Calculated properties

Within r2SCAN, LaZn2Ge2 in I4/mmm is found to have a ⟨V_Bader⟩(La) of 23.0 Å³, a ⟨V_Bader⟩(Zn) of 15.6 Å³ and a ⟨V_Bader⟩(Ge) of 22.6 Å³. Within r2SCAN, YCoPdSi2 in I-4m2 is found to have a stiffness matrix element C11 of 232 GPa, a stiffness matrix element C12 of 71.5 GPa, a stiffness matrix element C13 of 97.3 GPa, a stiffness matrix element C33 of 243 GPa, a stiffness matrix element C44 of 91.8 GPa and a stiffness matrix element C66 of 79.9 GPa.